DFT results

Q: What does M06-SX give for HfCuNi (I4mm)?
A: The theoretical energy band gap is 0.00 eV.

Task: estimate the PBEsol+DMFT result for MoWAu10 (C2/m).
Answer: theoretical energy band gap 0.00 eV